When tungsten monophosphide [P63/mmc] is calculated with r2SCAN meta-GGA, the enthalpy of formation is -0.3 eV/atom.